Task: estimate the rev-vdW-DF2 result for GeBi2Sb2Te7 in P-3m1, No. 164 (-1.5% uniaxial strain along [11-20]).
Answer: a-axis length 4.340 Å, lattice parameter c 23.99 Å, theoretical density 6.972 g/cm^3, average nearest-neighbor distance ⟨d_NN⟩ 3.050 Å, shortest Bi nearest-neighbour distance 3.068 Å and maximum first-shell Bi–neighbour separation r_max 3.253 Å

Task: estimate the r2SCAN meta-GGA result for Pb2Ge3C in Cm, No. 8 (at 2 GPa).
Answer: a-axis length 13.30 Å, cell length b 4.008 Å, lattice parameter c 5.783 Å, theoretical density 7.655 g/cm^3, average nearest-neighbor distance ⟨d_NN⟩ 2.250 Å and shortest Pb nearest-neighbour distance 2.299 Å

Q: What does DFT (PBEsol) give for Li2O in P42/mnm, No. 136?
A: The a-axis length is 4.288 Å, the lattice parameter c is 3.065 Å, the theoretical density is 1.761 g/cm^3 and the average nearest-neighbor distance ⟨d_NN⟩ is 1.890 Å.
When Li2O (Fm-3m) is measured, the density is 2.01 g/cm³ (288 to 293 K).

Q: What does DFT (PBEsol) give for IrErSi3 in I4mm, No. 107?
A: The a-axis length is 4.134 Å, the lattice parameter c is 9.798 Å, the theoretical density is 8.799 g/cm^3, the average nearest-neighbor distance ⟨d_NN⟩ is 2.472 Å, the shortest Ir nearest-neighbour distance is 2.316 Å and the maximum first-shell Ir–neighbour separation r_max is 2.346 Å.